First-principles data

BC8 germanium(110), 4.9 Å film, hydrogen-capped / GGA-PBEsol / CBM depth below vacuum 3.44 eV
LaTeF(100) (space group P4/nmm, tetragonal), 4.3 Å film / HSE / CBM depth below vacuum 2.99 eV
ordered InSe0.5S0.5 (space group Pm, monoclinic), 2D form, 1 layer / HSE / CBM depth below vacuum 4.05 eV
lead selenide (space group Cmcm, orthorhombic), 2D form, 3 layers / LDA / CBM depth below vacuum 3.89 eV [expt.: PbSe (Fm-3m): electron affinity = 4.2 eV]